Relaxed structures from a DFT study of these cases:
- an O vacancy with added 2 H near the interface of HfO2 on GaN(0001)
- an O vacancy near the interface of HfO2 on GaN(0001)

They can include metastable forms and reference structures, such as a clean host or a free molecule. Learned potentials proposed many of the starting structures, and made any amorphous part.

A periodic cell (Ga75H6Hf36N75O72), relaxed in r2SCAN:
264
Lattice="11.4785 0 0 -0.4415 11.47 0 0.3635 -0.1144 23.3649" pbc="T T T"
N 10.267 7.913 0.048
N 6.728 0.462 0.071
N 8.962 2.657 0.148
N 5.765 3.475 0.119
N 2.573 4.083 0.094
N 1.002 10.297 0.077
N 0.606 1.739 0.21
N 10.985 4.772 0.189
N 4.852 6.457 0.178
N 6.996 8.683 0.194
N 4.142 9.397 0.174
N 8.009 5.684 0.277
N 1.826 7.079 0.251
N 9.35 10.997 0.26
N 3.674 1.055 0.367
Ga 8.83 9.132 0.641
Ga 0.536 8.48 0.715
Ga 8.492 0.895 0.793
Ga 5.407 1.701 0.847
Ga 7.542 3.845 0.81
Ga 4.367 4.646 0.761
Ga 9.835 6.162 0.814
Ga 5.831 10.117 0.818
Ga 2.805 10.666 0.758
Ga 0.125 0.033 0.903
Ga 2.27 2.296 0.924
Ga 10.741 2.987 0.876
Ga 1.238 5.299 0.867
Ga 6.63 6.914 0.947
Ga 3.552 7.694 0.944
N 8.459 0.818 2.749
N 0.495 8.462 2.708
N 8.874 9.205 2.675
N 2.718 10.734 2.747
N 0.06 0.015 2.824
N 5.377 1.604 2.79
N 10.665 3.067 2.832
N 7.562 3.877 2.773
N 4.427 4.641 2.752
N 1.344 5.374 2.809
N 9.764 6.167 2.777
N 5.807 10.037 2.778
N 2.272 2.331 2.853
N 6.654 6.919 2.852
N 3.565 7.697 2.858
Ga 6.701 0.331 3.418
Ga 3.609 1.043 3.405
Ga 8.885 2.592 3.416
Ga 5.783 3.395 3.404
Ga 2.686 4.125 3.439
Ga 11.062 4.869 3.433
Ga 8.009 5.653 3.432
Ga 4.878 6.402 3.44
Ga 1.776 7.174 3.408
Ga 10.201 7.966 3.365
Ga 7.127 8.737 3.385
Ga 4.045 9.494 3.415
Ga 0.961 10.214 3.406
Ga 9.311 10.971 3.383
Ga 0.498 1.802 3.459
N 10.19 7.955 5.336
N 9.306 10.99 5.349
N 6.683 0.303 5.366
N 3.585 1.049 5.361
N 0.476 1.812 5.4
N 8.872 2.587 5.373
N 5.784 3.37 5.361
N 2.681 4.122 5.387
N 11.065 4.88 5.387
N 7.989 5.655 5.383
N 4.888 6.416 5.383
N 1.787 7.173 5.368
N 7.111 8.718 5.35
N 4.028 9.474 5.367
N 0.93 10.225 5.366
Ga 11.509 0.022 5.999
Ga 8.443 0.802 6.01
Ga 5.353 1.572 5.975
Ga 2.25 2.322 5.984
Ga 10.632 3.097 6.021
Ga 7.556 3.864 6.003
Ga 4.451 4.632 5.995
Ga 1.349 5.393 6.016
Ga 9.758 6.178 5.999
Ga 6.657 6.941 5.993
Ga 3.555 7.694 5.99
Ga 0.465 8.445 6.002
Ga 8.869 9.216 6.011
Ga 5.791 9.987 5.997
Ga 2.696 10.735 5.994
N 5.349 1.56 7.92
N 2.233 2.315 7.93
N 4.444 4.628 7.935
N 3.543 7.689 7.948
N 5.774 9.984 7.95
N 2.682 10.727 7.945
N 11.494 0.027 7.959
N 8.434 0.8 7.968
N 10.629 3.1 7.982
N 7.56 3.861 7.961
N 1.344 5.384 7.979
N 9.751 6.179 7.95
N 6.638 6.946 7.952
N 0.452 8.436 7.958
N 8.86 9.218 7.973
Ga 3.578 1.053 8.524
Ga 5.772 3.349 8.529
Ga 2.683 4.092 8.547
Ga 7.982 5.677 8.547
Ga 6.667 0.288 8.59
Ga 0.471 1.809 8.586
Ga 8.878 2.569 8.621
Ga 11.04 4.893 8.617
Ga 4.866 6.416 8.567
Ga 1.783 7.177 8.594
Ga 10.169 7.948 8.644
Ga 7.094 8.73 8.623
Ga 4.018 9.461 8.588
Ga 0.905 10.22 8.558
Ga 9.294 10.991 8.64
N 6.668 0.292 10.541
N 3.59 1.048 10.452
N 5.77 3.352 10.463
N 2.691 4.055 10.496
N 7.967 5.695 10.482
N 4.833 6.408 10.523
N 0.901 10.207 10.502
N 0.479 1.79 10.551
N 8.883 2.567 10.611
N 11.021 4.905 10.586
N 1.763 7.158 10.566
N 10.159 7.955 10.607
N 7.072 8.748 10.58
N 4.009 9.456 10.552
N 9.284 10.998 10.606
Ga 7.535 3.903 10.99
Ga 2.673 10.747 11.044
Ga 5.344 1.577 11.102
Ga 2.268 2.266 11.104
Ga 4.45 4.605 11.095
Ga 1.36 5.326 11.073
Ga 6.627 6.946 11.078
Ga 11.509 -0.005 11.157
Ga 3.521 7.686 11.192
Ga 0.445 8.458 11.172
Ga 5.748 10.027 11.249
Ga 8.4 0.763 11.266
Ga 10.673 3.096 11.255
Ga 9.683 6.185 11.279
Ga 8.835 9.216 11.345
H 11.531 3.409 12.671
O 7.439 4.023 12.826
O 5.295 1.528 12.92
O 1.768 5.219 12.895
O 6.364 6.906 12.908
H 8.816 9.295 12.894
O 2.551 10.961 12.859
O 0.219 0.018 13.013
H 9.884 2.139 12.986
O 2.364 2.188 13.027
O 4.503 4.448 12.982
O 9.428 6.238 13.088
O 3.393 7.782 13.078
O 0.651 8.539 13.075
O 5.608 10.062 13.135
O 8.068 0.648 13.201
Hf 0.161 1.874 13.982
Hf 8.053 2.54 14.046
Hf 1.566 6.963 13.989
Hf 5.255 8.242 14.034
Hf 3.961 0.799 14.091
Hf 2.888 3.898 14.056
Hf 6.186 5.162 14.08
Hf 1.11 10.293 14.237
O 9.308 3.805 14.947
O 0.009 5.945 14.948
O 4.877 6.422 14.887
O 7.027 8.873 14.907
Hf 7.036 10.983 14.863
O 6.315 3.347 15.02
Hf 9.441 5.937 14.997
O 1.17 3.264 15.14
O 1.226 0.618 15.199
O 2.606 5.487 15.294
O 2.872 10.621 15.29
O 5.55 0.397 15.452
O 10.344 1.599 15.465
O 3.739 2.393 15.481
O 7.436 5.891 15.509
O 7.801 1.46 15.804
O 1.849 7.785 15.759
O -0.049 9.702 15.758
O 8.782 10.568 15.857
O 4.455 8.623 15.951
O 9.645 7.659 16.222
Hf 0.883 4.843 16.445
Hf 3.693 6.851 16.482
Hf 11.057 -0.013 16.581
Hf 8.024 8.772 16.646
Hf 5.91 2.175 16.705
Hf 4.236 10.485 16.824
Hf 9.319 2.818 16.895
O 6.389 10.217 16.942
O 9.271 5.024 17.105
O 5.063 5.301 17.105
Hf 2.535 2.131 17.268
Hf 0.056 8.324 17.291
O 7.395 3.264 17.531
O 2.498 4.233 17.456
O 11.241 3.583 17.56
Hf 7.134 5.355 17.604
O 0.891 1.107 17.694
O 0.349 6.285 17.729
O 3.504 0.427 17.841
O 7.077 7.415 17.888
O 9.891 1.212 18.05
O 1.731 8.949 18.098
O 10.655 10.047 18.129
O 6.023 0.728 18.237
O 4.422 2.722 18.207
O 3.421 6.735 18.523
O 8.235 9.52 18.659
O 4.523 9.629 18.669
Hf 4.018 4.736 18.784
Hf 10.277 5.434 18.86
Hf 6.433 10.477 19.069
Hf 11.436 2.153 19.237
O 10.24 7.548 19.173
O 5.999 4.776 19.304
O 8.324 5.7 19.263
O 1.986 2.659 19.372
Hf 2.946 8.659 19.56
Hf 4.379 0.988 19.72
O 9.958 3.557 19.657
Hf 7.981 7.613 19.799
Hf 9.739 10.409 19.883
O 8.415 0.104 20.359
O 11.448 0.492 20.406
O 6.46 8.887 20.424
O 2.658 10.506 20.408
O 5.81 -0.082 20.685
O 5.593 2.379 20.746
O 1.548 5.031 20.797
O 1.502 7.641 20.82
O 4.05 4.651 20.941
O 11.41 9.681 20.944
O 4.085 7.624 21.024
O 10.227 5.777 21.094
O 9.13 8.776 21.075
Hf 6.182 4.357 21.214
Hf 10.948 7.718 21.231
O 2.968 1.374 21.273
O 11.598 2.835 21.306
O 7.936 3.289 21.316
O 6.899 6.453 21.309
Hf 7.169 1.24 21.449
Hf 2.056 3.226 21.459
Hf 1.175 11.171 21.483
Hf 9.946 3.863 21.71
Hf 2.757 6.285 21.686
Hf 5.772 8.014 22.056
H 9.756 10.961 22.611
H 3.968 1.039 22.715
H 8.239 5.803 22.652

A periodic cell (Ga75H6Hf36N75O72), relaxed in r2SCAN:
264
Lattice="11.4785 0 0 -0.4415 11.47 0 0.3635 -0.1144 23.3649" pbc="T T T"
N 8.901 2.602 0.033
N 6.717 0.43 0.075
N 0.573 1.624 0.112
N 5.762 3.416 0.053
N 2.547 4.013 0.128
N 10.944 4.737 0.127
N 4.868 6.407 0.133
N 10.26 7.88 0.089
N 0.988 10.274 0.108
N 1.84 7.053 0.182
N 7.005 8.642 0.212
N 4.157 9.36 0.203
N 3.643 1.008 0.302
N 7.996 5.653 0.265
N 9.323 10.942 0.307
Ga 4.354 4.591 0.733
Ga 0.551 8.453 0.721
Ga 8.825 9.086 0.716
Ga 8.474 0.854 0.796
Ga 5.377 1.65 0.833
Ga 10.685 2.926 0.772
Ga 7.534 3.804 0.771
Ga 1.229 5.287 0.816
Ga 9.817 6.122 0.827
Ga 5.836 10.093 0.845
Ga 2.786 10.617 0.75
Ga 2.233 2.233 0.889
Ga 3.545 7.632 0.929
Ga 6.627 6.866 0.963
Ga -0.342 11.414 0.956
N 7.553 3.822 2.743
N 4.42 4.584 2.724
N 0.495 8.403 2.716
N 8.869 9.143 2.716
N 2.715 10.683 2.743
N 8.449 0.769 2.75
N 5.354 1.551 2.771
N 2.247 2.266 2.817
N 10.651 3.007 2.756
N 1.328 5.328 2.771
N 9.753 6.108 2.778
N 3.558 7.632 2.843
N 5.808 9.983 2.793
N 6.645 6.861 2.858
N -0.393 11.433 2.854
Ga 6.687 0.286 3.424
Ga 3.589 0.992 3.408
Ga 8.88 2.544 3.409
Ga 5.774 3.34 3.393
Ga 2.669 4.068 3.412
Ga 11.056 4.802 3.417
Ga 7.999 5.589 3.442
Ga 4.867 6.339 3.446
Ga 1.77 7.111 3.421
Ga 10.204 7.899 3.39
Ga 7.117 8.674 3.416
Ga 4.037 9.433 3.414
Ga 0.961 10.156 3.419
Ga 9.295 10.919 3.408
Ga 0.478 1.76 3.456
N 5.774 3.311 5.345
N 6.672 0.246 5.365
N 3.573 0.994 5.358
N 0.468 1.762 5.392
N 8.866 2.53 5.367
N 2.67 4.063 5.369
N 11.059 4.813 5.376
N 7.982 5.587 5.391
N 4.88 6.349 5.384
N 1.781 7.104 5.383
N 10.187 7.88 5.355
N 7.106 8.647 5.371
N 4.018 9.404 5.364
N 0.924 10.159 5.372
N 9.3 10.925 5.359
Ga 8.438 0.74 6.016
Ga 5.343 1.519 5.983
Ga 2.239 2.269 6.004
Ga 10.626 3.038 6.04
Ga 7.539 3.796 6.02
Ga 4.44 4.565 6.003
Ga 1.338 5.32 6.042
Ga 9.751 6.1 6.026
Ga 6.646 6.867 6.02
Ga 3.552 7.623 6.011
Ga 0.461 8.381 6.026
Ga 8.87 9.147 6.027
Ga 5.781 9.924 5.997
Ga 2.692 10.675 5.997
Ga 11.067 11.439 6.003
N 5.35 1.501 7.922
N 2.233 2.26 7.949
N 4.441 4.558 7.939
N 5.77 9.911 7.94
N 2.682 10.659 7.938
N 11.503 -0.027 7.95
N 8.441 0.716 7.965
N 10.624 3.032 7.992
N 7.534 3.782 7.974
N 1.326 5.308 8.017
N 9.735 6.089 7.986
N 6.627 6.865 7.981
N 3.543 7.61 7.97
N 0.44 8.373 7.983
N 8.866 9.139 7.984
Ga 3.581 0.985 8.537
Ga 6.663 0.218 8.578
Ga 0.467 1.749 8.634
Ga 8.872 2.496 8.626
Ga 5.745 3.281 8.59
Ga 2.698 4.032 8.598
Ga 7.96 5.582 8.588
Ga 4.855 6.324 8.62
Ga 1.774 7.11 8.611
Ga 7.093 8.661 8.618
Ga 4.014 9.397 8.589
Ga 0.906 10.173 8.569
Ga 9.323 10.916 8.642
Ga 11.016 4.801 8.691
Ga 10.157 7.859 8.674
N 3.617 0.972 10.447
N 6.674 0.195 10.517
N 5.718 3.279 10.533
N 2.727 4.027 10.542
N 7.913 5.575 10.536
N 4.012 9.391 10.545
N 0.909 10.166 10.504
N 0.494 1.725 10.575
N 8.851 2.473 10.575
N 4.824 6.312 10.589
N 1.754 7.107 10.586
N 7.085 8.677 10.563
N 9.342 10.906 10.609
N 10.978 4.815 10.682
N 10.14 7.85 10.658
Ga 7.498 3.754 11.028
Ga 8.42 0.675 11.15
Ga 5.361 1.478 11.147
Ga 2.304 2.234 11.118
Ga 1.338 5.248 11.063
Ga 6.608 6.896 11.08
Ga 0.435 8.428 11.141
Ga 2.682 10.694 11.075
Ga 11.55 -0.042 11.24
Ga 3.534 7.63 11.162
Ga 5.751 9.941 11.241
Ga 9.614 6.081 11.338
Ga 4.448 4.524 11.355
Ga 8.831 9.151 11.351
Ga 10.655 2.985 11.495
H 0.776 3.347 12.418
O 2.66 2.015 12.939
O 7.488 3.668 12.902
O 1.897 5.398 12.852
O 6.412 6.975 12.927
H 8.795 9.239 12.908
O 2.656 10.831 12.895
O 5.49 1.275 12.956
O 0.652 8.665 13.025
O 0.404 0.058 13.113
O 8.343 0.601 13.095
O 9.011 6.149 13.145
O 3.449 7.805 13.077
O 5.72 9.949 13.117
O 4.789 4.45 13.235
H 1.656 4.594 13.386
Hf 0.722 2.038 13.787
Hf 8.804 2.463 13.839
Hf 1.639 7.148 13.91
Hf 6.772 5.285 14.021
Hf 3.972 0.853 14.059
Hf 5.181 8.13 14.171
Hf 1.246 10.275 14.323
O 0.033 6.068 14.65
Hf 6.972 11.027 14.605
O 1.475 3.645 14.744
O 5.142 6.271 14.876
O 8.934 4.157 14.97
O 6.877 8.971 14.984
Hf 9.558 6.227 15.053
O 1.882 0.974 15.177
O 10.467 1.869 15.221
Hf 4.046 4.536 15.215
O 3.061 10.592 15.271
O 2.572 6.01 15.41
O 5.724 0.314 15.55
O 1.496 8.333 15.535
O 7.842 1.757 15.559
O 4.189 2.387 15.575
O 6.053 4.12 15.723
O 7.606 6.386 15.729
O -0.112 10.209 15.799
O 8.582 10.68 15.888
O 4.279 8.439 16.146
Hf 0.805 4.854 16.188
O 9.764 7.942 16.29
Hf 10.698 0.209 16.593
Hf 6.114 2.144 16.712
Hf 7.812 8.696 16.707
Hf 9.394 3.15 16.811
O 10.104 5.206 16.796
Hf 4.292 10.395 16.857
Hf 2.56 1.926 16.954
O 2.602 4.057 16.991
Hf 2.94 7.205 17.049
O 4.519 5.613 17.16
Hf 0.048 8.645 17.19
O 6.321 10.077 17.182
O 11.493 3.422 17.335
Hf 6.656 5.465 17.444
O 0.805 6.515 17.439
O 7.563 3.508 17.566
O 0.903 1.086 17.659
O 3.565 0.388 17.81
O 9.816 1.484 17.966
O 6.739 7.475 18.008
O 2.038 8.901 17.966
O 10.618 10.248 18.138
O 4.393 2.686 18.226
O 6.189 0.855 18.316
Hf 10.465 5.764 18.743
O 8.488 5.931 18.662
O 8.259 9.451 18.689
Hf 3.696 4.564 18.795
O 4.485 9.858 18.884
O 3.08 6.613 19.03
Hf 11.549 2.323 19.121
O 10.713 7.744 19.099
O 5.771 4.839 19.23
Hf 6.473 10.504 19.181
O 1.946 3.273 19.347
O 10.172 3.87 19.479
Hf 4.421 1.018 19.673
Hf 7.902 7.548 19.805
Hf 2.912 8.947 19.778
Hf 9.728 10.456 19.918
O 11.477 0.584 20.251
O 8.456 0.153 20.399
O 6.497 8.92 20.512
O 2.517 10.732 20.504
O 5.614 2.438 20.721
O 5.846 0.015 20.77
O 1.468 7.953 20.913
O 3.831 4.661 20.958
O 9.954 6.003 20.958
O 9.125 8.71 20.979
O 2.871 1.607 21.1
Hf 6.108 4.367 21.146
O 1.211 5.277 21.059
O 4.076 7.883 21.075
O 11.549 2.854 21.244
O 7.959 3.467 21.193
O 6.866 6.412 21.194
O 11.236 9.875 21.212
Hf 10.938 7.822 21.297
Hf 7.206 1.329 21.498
Hf 2 3.418 21.489
Hf 2.696 6.441 21.515
Hf 1.462 -0.014 21.594
Hf 9.97 4.026 21.569
Hf 5.78 8.023 22.117
H 8.233 5.773 22.64
H 3.984 0.999 22.651
H 9.763 10.841 22.658

A periodic cell (Ga75H6Hf36N75O72, charge +1, net moment 1 μB), relaxed in r2SCAN:
264
Lattice="11.4785 0 0 -0.4415 11.47 0 0.3635 -0.1144 23.3649" pbc="T T T"
N 10.246 7.939 0.049
N 0.978 10.328 0.046
N 6.711 0.483 0.059
N 5.746 3.505 0.107
N 2.56 4.107 0.073
N 8.944 2.69 0.192
N 10.946 4.81 0.23
N 4.829 6.485 0.183
N 1.804 7.098 0.237
N 6.97 8.698 0.186
N 4.112 9.423 0.157
N 9.306 11.013 0.239
N 7.984 5.712 0.3
N 3.646 1.088 0.362
N 0.502 1.8 0.517
Ga 8.796 9.143 0.635
Ga 0.514 8.489 0.716
Ga 8.462 0.921 0.806
Ga 5.393 1.728 0.833
Ga 7.511 3.879 0.822
Ga 4.36 4.682 0.759
Ga 9.798 6.206 0.839
Ga 5.803 10.132 0.807
Ga 2.785 10.693 0.757
Ga 2.299 2.366 0.922
Ga 1.217 5.321 0.863
Ga 3.531 7.723 0.937
Ga -0.381 11.438 0.894
Ga 10.631 3.101 1.019
Ga 6.604 6.936 0.957
N 4.403 4.662 2.749
N 0.476 8.487 2.703
N 8.852 9.23 2.669
N 2.695 10.756 2.738
N 11.516 0.035 2.812
N 8.437 0.843 2.755
N 5.355 1.627 2.778
N 2.245 2.355 2.844
N 7.535 3.902 2.784
N 1.321 5.397 2.805
N 9.74 6.198 2.796
N 5.785 10.058 2.768
N 10.626 3.11 2.924
N 6.632 6.943 2.858
N 3.543 7.719 2.85
Ga 6.674 0.349 3.418
Ga 3.592 1.062 3.402
Ga 5.757 3.416 3.41
Ga 2.665 4.156 3.446
Ga 7.984 5.678 3.447
Ga 4.856 6.426 3.443
Ga 1.76 7.197 3.41
Ga 10.178 7.996 3.375
Ga 7.104 8.759 3.389
Ga 4.026 9.513 3.413
Ga 0.947 10.232 3.411
Ga 9.28 10.991 3.392
Ga 0.475 1.821 3.475
Ga 8.836 2.613 3.457
Ga 11.044 4.921 3.474
N 10.175 7.977 5.34
N 7.097 8.737 5.349
N 9.291 11.009 5.349
N 6.666 0.32 5.362
N 3.569 1.068 5.352
N 0.462 1.826 5.406
N 8.849 2.603 5.398
N 5.767 3.388 5.362
N 2.663 4.139 5.387
N 11.053 4.906 5.413
N 7.974 5.673 5.393
N 4.871 6.433 5.382
N 1.771 7.191 5.366
N 4.011 9.492 5.362
N 0.914 10.243 5.363
Ga 11.495 0.036 6.009
Ga 8.425 0.815 6.021
Ga 5.338 1.589 5.975
Ga 2.236 2.338 5.991
Ga 10.617 3.115 6.031
Ga 7.535 3.885 6.018
Ga 4.436 4.65 5.998
Ga 1.339 5.413 6.031
Ga 9.74 6.201 6.014
Ga 6.64 6.96 5.998
Ga 3.541 7.711 5.992
Ga 0.452 8.462 6.007
Ga 8.854 9.234 6.017
Ga 5.775 10.004 5.997
Ga 2.682 10.753 5.994
N 5.342 1.572 7.918
N 2.224 2.327 7.932
N 4.436 4.64 7.935
N 3.533 7.7 7.947
N 5.766 9.995 7.946
N 2.674 10.739 7.942
N 11.486 0.038 7.962
N 8.426 0.809 7.973
N 10.622 3.11 7.988
N 7.552 3.873 7.969
N 1.338 5.396 7.987
N 9.743 6.192 7.96
N 6.629 6.959 7.954
N 0.444 8.447 7.959
N 8.851 9.23 7.975
Ga 3.571 1.064 8.522
Ga 5.764 3.361 8.529
Ga 6.659 0.297 8.588
Ga 0.463 1.819 8.593
Ga 8.871 2.579 8.625
Ga 2.677 4.103 8.55
Ga 11.032 4.903 8.623
Ga 7.973 5.69 8.552
Ga 4.858 6.428 8.568
Ga 1.776 7.189 8.598
Ga 10.162 7.961 8.65
Ga 7.086 8.742 8.625
Ga 4.011 9.471 8.585
Ga 0.897 10.231 8.559
Ga 9.287 11 8.645
N 3.591 1.055 10.449
N 6.668 0.296 10.536
N 5.771 3.361 10.46
N 2.692 4.059 10.497
N 7.968 5.701 10.485
N 4.832 6.415 10.523
N 4.009 9.46 10.547
N 0.899 10.211 10.502
N 0.478 1.794 10.557
N 8.883 2.571 10.615
N 11.02 4.907 10.592
N 1.76 7.162 10.569
N 10.156 7.962 10.611
N 7.07 8.755 10.581
N 9.286 11.002 10.609
Ga 7.536 3.909 10.988
Ga 2.673 10.751 11.03
Ga 5.348 1.585 11.091
Ga 2.268 2.269 11.1
Ga 4.452 4.612 11.093
Ga 1.36 5.328 11.07
Ga 6.627 6.951 11.073
Ga 11.509 -0.002 11.162
Ga 3.519 7.692 11.189
Ga 0.444 8.462 11.173
Ga 5.745 10.033 11.245
Ga 8.4 0.765 11.259
Ga 10.673 3.099 11.264
Ga 9.684 6.19 11.278
Ga 8.832 9.222 11.349
H 11.536 3.408 12.687
O 7.46 4.021 12.826
O 2.566 10.958 12.845
O 5.33 1.538 12.91
O 1.778 5.205 12.892
O 6.382 6.895 12.905
H 8.812 9.305 12.897
O 0.24 0.01 13.021
H 9.909 2.116 12.988
O 2.369 2.18 13.023
O 4.522 4.439 12.982
O 9.447 6.232 13.09
O 3.4 7.774 13.077
O 0.662 8.531 13.076
O 5.611 10.064 13.135
O 8.083 0.637 13.194
Hf 0.19 1.859 13.981
Hf 8.067 2.528 14.031
Hf 2.905 3.888 14.042
Hf 1.576 6.949 13.978
Hf 5.271 8.234 14.016
Hf 4.003 0.779 14.064
Hf 6.206 5.153 14.077
Hf 1.139 10.282 14.227
O 9.337 3.777 14.942
O 4.892 6.412 14.872
O 7.048 8.854 14.895
Hf 7.071 10.962 14.851
O 6.345 3.335 15.021
O 0.029 5.916 14.951
Hf 9.463 5.911 14.989
O 1.265 0.605 15.211
O 1.214 3.222 15.178
O 2.617 5.471 15.288
O 2.905 10.603 15.269
O 5.585 0.378 15.438
O 3.779 2.369 15.447
O 10.381 1.571 15.474
O 7.462 5.87 15.512
O -0.024 9.684 15.746
O 7.836 1.438 15.794
O 1.86 7.766 15.753
O 4.475 8.608 15.933
O 8.811 10.54 15.859
O 9.67 7.634 16.216
Hf 0.894 4.822 16.45
Hf 3.709 6.838 16.452
Hf 11.087 -0.044 16.577
Hf 8.042 8.741 16.633
Hf 5.944 2.148 16.685
Hf 4.262 10.469 16.801
Hf 9.353 2.782 16.881
O 6.417 10.197 16.932
O 9.3 4.987 17.118
O 5.099 5.287 17.081
Hf 2.555 2.102 17.187
Hf 0.073 8.294 17.266
O 2.52 4.195 17.432
O 7.43 3.223 17.536
O 11.256 3.56 17.589
Hf 7.169 5.316 17.597
O 0.922 1.085 17.701
O 0.366 6.259 17.743
O 3.513 0.402 17.812
O 7.115 7.373 17.891
O 9.932 1.197 18.075
O 1.746 8.93 18.07
O 10.671 10.012 18.117
O 6.019 0.691 18.235
O 4.444 2.691 18.16
O 3.434 6.702 18.494
O 8.249 9.484 18.649
O 4.551 9.58 18.633
Hf 4.057 4.704 18.728
Hf 10.304 5.39 18.882
Hf 6.445 10.437 19.053
O 10.235 7.494 19.188
Hf 11.499 2.103 19.252
O 6.015 4.734 19.294
O 8.343 5.636 19.279
O 2.048 2.652 19.352
Hf 2.98 8.6 19.499
Hf 4.382 0.95 19.684
O 10.111 3.528 19.77
Hf 7.996 7.565 19.797
Hf 9.735 10.38 19.86
O 8.418 0.073 20.349
O 2.711 10.471 20.328
O 11.46 0.465 20.432
O 6.472 8.852 20.408
O 5.574 2.357 20.746
O 5.367 11.359 20.665
O 1.466 5.055 20.825
O 1.51 7.652 20.799
O 4.001 4.628 20.895
O 11.418 9.629 20.861
O 4.089 7.599 21.008
O 10.195 5.761 21.143
O 9.134 8.759 21.069
Hf 6.231 4.318 21.201
Hf 10.939 7.686 21.226
O 2.917 1.307 21.297
Hf 2.204 3.281 21.339
O 7.965 3.259 21.32
O 6.888 6.426 21.309
Hf 7.165 1.21 21.423
Hf 1.217 11.066 21.39
O 0.276 2.756 21.503
Hf 2.728 6.301 21.673
Hf 10.047 3.838 21.783
Hf 5.769 8.002 22.043
H 9.7 10.977 22.589
H 3.937 1.05 22.707
H 8.236 5.808 22.668
